Calculated properties

1. F atom elimination upon electron attachment to isolated CH2FCHF yielding CH2FCH⁻ as fragments held weakly together, parent molecule: 1,2-difluoroethyl radical: ωB97M-V//ωB97X-D3(BJ) (remark: not checked against measurements) minimum energy thermochemically required for the reaction at 0 K 3.24 eV
2. ion-pair production in the gas phase (e + WFCl4 → WCl4⁺ + F⁻ + e): ωB97M-V//ωB97X-D3(BJ) (remark: not checked against measurements) minimum energy thermochemically required for the reaction at 0 K 9.15 eV
3. one added water molecule (whole or as two hydroxyls) in amorphous In-Ga oxide (In:Ga = 1:2), at a site beside a void where it rests at charge 0 as two hydroxyls, with O bonded to In at 2.20 Å, In at 2.42 Å, In at 2.51 Å, and O bonded to Ga at 1.94 Å, Ga at 2.00 Å, Fermi level at the conduction band minimum, against water vapour: HSE06 hybrid DFT (remark: a learned potential made the glass; not checked against measurements, and a related check on crystals missed; without dispersion; one site in one model) E_form, charge state 0 -0.05 eV
4. RhAl in Pm-3m, cleavage on the (100) plane, with a stepped cut in a cell of 4.21 × 4.21 Å: r2SCAN meta-GGA (remark: not checked against measurements; r2SCAN probably overstates the clean faces' magnetism) ideal work of separation to form two relaxed surfaces in the most favorable configuration found with r2SCAN 4.90 J m-2
5. dried a-SiO2 with strained, exposed Si atoms and 1.4 free OH groups per nm², S atom (bonded to H and C, and to Si of the surface) of intact adsorbed MeSH, 0.69 nm⁻² coverage: r2SCAN ΔSCF on r2SCAN+rVV10 geometries (remark: its lab check passed, but had no case like this; one small patch, and a learned potential made the glass; the surface is metastable, as it has a lower form) S 2p3/2 binding energy (referenced to the vacuum level of the adsorbate-free surface, calibrated to one measured line) 171.19 eV
6. am-Al2O3 with a surface F concentration of 7.2 at./nm², O atom (bonded to C) of intact adsorbed CoCp(CO)2, 0.90 nm⁻² coverage: r2SCAN on r2SCAN+rVV10 geometries (remark: one small patch, and a learned potential made the glass; the surface is metastable, as it has a lower form; a bond of the surface opens) initial-state Bader charge of O (no core hole) -1.15 e, Bader charge of O with the core hole (hole charge included) -0.68 e, core-hole-induced increase in the adsorbate's Bader electron count (overestimates CT) 0.06
7. N on O's site in amorphous In2O3, at an O site originally bonded to In at 2.10 Å, In at 2.18 Å, In at 2.21 Å, In at 2.22 Å, Fermi level at the conduction band minimum, against ½N2 and ½O2: DD-PBE0 (remark: a learned potential made the glass; not checked against measurements, and a related check on crystals missed; a single hole may be bound too weakly; one site in one model) E_form, charge state 0 4.69 eV
8. Ag(111) surface carrying 3.5 adsorbed iodine atoms per nm², with no termination before adsorption, reaction HI(g) → I(surface) + 1/2 H2(g), 0.86 nm^2 surface supercell: r2SCAN+rVV10 (remark: this method missed its lab check) mean energy change of the reaction on going from zero to this coverage -1.82 eV
9. monoclinic (P21/c) ZrO2 with Si on 6.25% of the cation sites and uncompensated vacancies on 1.56% of the O sites, stress-free, one quasi-random Zr30Si2O63 cell: r2SCAN+rVV10 (remark: not checked against measurements) mean static k value at fixed strain 19.2, ⟨ε_∞⟩ 4.87, lowest principal static dielectric constant at constant strain 16.4, intermediate principal value of the clamped static dielectric tensor 19.6, largest principal static ε_r at constant strain 21.7
10. diamond cubic Si in Fd-3m, Ge on Si's site next to interstitial Si, charge +1, spin 1/2, about Cs symmetry, nucleus: Si with 4 Si at 2.35 to 2.37 Å, 4.48 Å from the atom with the most spin, mean of 2 alike: DD-PBE0 on HSE06 geometries (remark: this charge is never the stable one) N↑ − N↓ in the atom's Voronoi cell 0.024 electrons
11. diffusion of the N vacancy along the (10-13) twin boundary in WC-type TaN: DFT (PBEsol) (remark: not checked against measurements) E_seg relative to the same defect in bulk TaN (negative = bound) -2.48 eV
12. dissociation step AlH(CH3CH(CH3)O)(ad) → AlH(ad) + CH3CH(CH3)O(ad) on the Al-terminated Al3Ti(110) slab: RPBE//rev-vdW-DF2 (remark: this method puts whole depositions too far uphill) reaction energy E_rxn, non-interacting separate adsorbates 0.43 eV
13. the aqueous equilibrium [TiF3(H2O)3] + F⁻ ⇌ [TiF4(H2O)2]⁻ + H2O: PBE0-D3(BJ)/SMD//B3LYP-D4 with 12 explicit outer waters (remark: the same calculation in ωB97M-V/SMD missed its lab check; the method's mean absolute error on like measurements is 2.2 log units) common logarithm of the equilibrium binding constant at 25 °C 1.9
14. gaseous TaCl5(C2H4)⁺, doublet, rearranged, cation of: pentachloro(ethylene)tantalum: ωB97X-D3(BJ) energy of zero-point vibrations 1.625 eV
15. In2Mg5 in Ibam, no. 72, crystal structure from r2SCAN, cell edges c, a, b in order of increasing length: LAK + Boltzmann transport with a constant mean free path (remark: not checked against measurements) transverse orbital magnetoresistance Δρ/ρ at Bλ = 100 T nm (averaged over three axes) 5.1 %, transverse orbital magnetoresistance Δρ/ρ at Bλ = 1000 T nm (averaged over three axes) 84 %, longitudinal orbital magnetoresistance Δρ/ρ at Bℓ = 100 T nm, averaged over three axes 2.6 %, longitudinal orbital magnetoresistance Δρ/ρ at Bℓ = 1000 T nm, averaged over three axes 30 %
16. B in place of one Mo atom 1.4 Å below the Mo(100) surface: r2SCAN+rVV10 on rescaled rev-vdW-DF2 geometries (remark: the same calculation in rev-vdW-DF2 missed its lab check on pure metals; a whole plane shifted sideways, so it may depend on the slab's size) B-on-Mo defect formation energy E_f (chemical potentials: gas-phase BH3 − 3/2 H2 for B, elemental solid for Mo) -0.34 eV, energy change on moving the impurity to this site from an equivalent site 4.6 Å below the surface -1.79 eV
17. a-InGaZnO (In:Ga:Zn = 1:1:2), O atom (bonded to 1 Ga and 2 Zn; 3.40 Å from the defect) at an O vacancy (charge +2; the missing O was bonded to 2 In and 2 Zn; nearest metals Zn at 2.0 Å, In at 2.4 Å, In at 2.4 Å, Zn at 3.0 Å and Ga at 3.4 Å): r2SCAN meta-GGA (remark: such values missed their lab check; a learned potential made the glass; includes a lasting rearrangement of the glass) ¹⁷O quadrupole coupling constant (C_Q) -4.17 MHz, asymmetry parameter η of the electric field gradient tensor 0.60
18. isolated neutral He–Mo diatomic system, state: lowest found, energy reference: free atoms: scalar-relativistic LDA (remark: not checked against measurements) energy relative to the separated atoms at R = 0.3 Å 760.9 eV, energy relative to the separated atoms at R = 0.35 Å 542.6 eV, energy relative to the separated atoms at R = 0.4 Å 391.8 eV, energy relative to the separated atoms at R = 0.45 Å 285.9 eV, energy relative to the separated atoms at R = 0.5 Å 211.3 eV, energy relative to the separated atoms at R = 0.6 Å 120.2 eV
19. an O vacancy near the interface of amorphous Al2O3 on amorphous InGaZnO4, 0.4 Å into the amorphous Al2O3 from interface 2, total charge 0, reaction: the O vacancy + H2 → 2 H on its cations: r2SCAN meta-GGA (remark: one path at one site in one model; the H2 is bound to the site; not checked against measurements) reverse energy barrier 0.99 eV
20. gaseous ZnEtBr, name: bromo(ethyl)zinc: CCSD(T)//ωB97X-D3(BJ) (remark: not checked against measurements) adiabatic ionisation energy 9.45 eV, EA_adiab 0.27 eV, anion vertical detachment energy 1.32 eV
21. a-InGaZnO (In:Ga:Zn = 2:1:1), In atom (bonded to 6 O; 3.91 Å from the defect) at an O vacancy holding one H (charge -1; as H on metal; the missing O was bonded to 2 In and 1 Ga; nearest metals In at 1.9 Å, Ga at 2.1 Å, In at 2.3 Å, Zn at 2.7 Å and Zn at 3.2 Å): r2SCAN meta-GGA (remark: not checked against measurements; a learned potential made the glass; it may ionize in a larger cell; metals trap two of the electrons, and in HSE06 such forms are almost never as stable as charge +1; without the cell's charged background, about 0.2 eV higher per unit of positive charge; with the core hole its sign may differ) initial-state indium 1s core-electron binding energy minus its mean value in the film without defects 0.33 eV, In 1s BE shift (initial state only, same atom, defective minus pristine) 0.08 eV
22. Ag in place of one Ta atom 4.2 Å below the Si-terminated TaSi2(10-12) surface: r2SCAN+rVV10 on rescaled rev-vdW-DF2 geometries (remark: the same calculation in rev-vdW-DF2 missed its lab check on pure metals) E_sub (Ag replacing Ta, solid Ag and Ta as references) 4.07 eV
23. InGaZnO4 with an amorphous structure, Zn atom (bonded to 4 O and 1 H; to 4 O without the defect; 1.82 Å from the defect) at interstitial H (charge -1; as H on metal; nearest metals Zn at 1.7 Å, Zn at 1.8 Å, Ga at 3.0 Å, Ga at 3.0 Å and Zn at 3.2 Å): LAK on r2SCAN geometries (remark: such values missed their lab check; a learned potential made the glass; usually not the lowest form at this charge) C_Q (e²qQ/h) of ⁶⁷Zn 13.4 MHz
24. a 6-atom Mo cluster on Cu(111), unreacted with the surface: r2SCAN+rVV10 (remark: this method missed its lab check; a larger cell may hold a lower, longer shape; rests on an intact structure that is metastable against reacting with the surface) energy of the heaped or upright form less the flat-lying form 0.24 eV
25. 2H-AlN, point defect Si_N, N↑ − N↓ equivalent to 1 μB at q = 0 and 0 μB at q = -1: HSE06 hybrid DFT E(0/−) - E_VBM 2.93 eV, E_CBM - E(0/−) 2.66 eV
26. a shorted capacitor of polar (Pca21) Hf0.5Zr0.5O2 (001) between Ti-ended TiN(111) electrodes, 8 cation planes thick, ordered alloy, rock-salt TiN strained to fit the film, abrupt single-domain model, polarization counted from cubic fluorite, with 1/2 N added for each outermost cation at its top interface, polarized away from the top interface: PBEsol on r2SCAN+rVV10 geometries (remark: the same calculation in HSE06 missed its lab check; the film became distorted at an interface) E_C − E_F at the interface that the polarisation points away from 0.97 eV, Φ_n (P pointing toward the interface) 0.40 eV, hole barrier height for polarization directed away from the interface 3.03 eV, φ_Bp at the interface where P points from the film into the electrode 3.61 eV
27. amorphous indium gallium zinc oxide (In:Ga:Zn = 3:1:2 in atomic ratio) with interstitial oxygen, site with a peroxide configuration at q = 0, O–Ga = 1.86 Å and O–In = 2.27 Å on one O, O–Zn = 2.02 Å and O–In = 2.32 Å on the other: HISS (remark: a learned potential made the glass; not checked against measurements, and a related check on crystals missed; one site in one model) E_CBM - E(0/2−) 0.85 eV, E(0/2−) - E_VBM 2.37 eV
28. isolated neutral Mn–Tc diatomic system, head-on approach along the lowest potential curve found, at the stated c.m. energy: scalar-relativistic LDA (remark: not checked against measurements) classical turning point at 1000 eV 0.594 Å, classical turning point at 3000 eV 0.4139 Å
29. interstitial O atom in the vicinity of the a-HfO2/a-In3GaZn2O8 interface, in amorphous HfO2, 2.8 Å away from interface 1, relaxed coordination 3 × Hf + 1 × O in charge state +2 and 3 × Hf in charge state -2: HSE06 hybrid DFT (remark: one site in one model; the defect moves or rebonds away from this site) total spin magnetic moment (q = +2) 0.00 Bohr magnetons, d_min of the O atom (bond to O, q = +2) 1.495 Å, net atomic charge on the O atom from IAO population analysis, charge state +2 -0.42 e
30. tetragonal (P42/nmc) phase of ZrO2 doped with Sb on 6.25% of cation sites, with 1.56% of the O sites vacant for charge compensation, stress-free, Zr30Sb2O63 SQS supercell, one configuration: DFT-LDA (remark: the same calculation in r2SCAN+rVV10 missed its lab check) total energy relative to the ferroelectric orthorhombic phase (Pca21) -9.6 meV per formula unit
31. substrate-free HfO2 film with a thickness of 8 cation layers, cut parallel to the (010) plane of the polar Pca21 crystal, P ∥ c, 2 H2O(ads) per face, 26 Å² cell: r2SCAN+rVV10 (remark: not checked against measurements) mean metal–ligand bond distance ⟨d⟩ in metal layer 1 numbered from the surface and averaged over the two faces 2.120 Å, mean metal–ligand bond distance ⟨d⟩ in metal layer 2 numbered from the surface and averaged over the two faces 2.132 Å, mean metal–ligand bond distance ⟨d⟩ in metal layer 3 numbered from the surface and averaged over the two faces 2.132 Å, mean metal–ligand bond distance ⟨d⟩ in metal layer 4 numbered from the surface and averaged over the two faces 2.131 Å
32. the gas-phase dissociative ionization e⁻ + CuMe2 → CuMe + CH3⁺ + 2 e⁻: PBE0-D3(BJ)//ωB97X-D3(BJ) (remark: not checked against measurements; the double hybrid and the other functionals disagree) minimum energy thermochemically required for the reaction at 0 K 11.26 eV